Computed values

Task: estimate the r2SCAN+rVV10 result for BaBAsS4 (space group Pnma).
Answer: average on-site force constant of Ba 65 N/m, average on-site force constant of B 317 N/m, average on-site force constant of As 174 N/m and average on-site force constant of S 159 N/m

Q: What does HSE06+SOC give for holes in Li3Zn2Sn4 (space group P63/mmc)?
A: The S (900 K, doping 1e+18 cm⁻³) is 22 μV K⁻¹, the S (900 K, doping 1e+19 cm⁻³) is 22 μV K⁻¹, the S (900 K, doping 1e+20 cm⁻³) is 22 μV K⁻¹ and the S (900 K, doping 1e+21 cm⁻³) is 25 μV K⁻¹.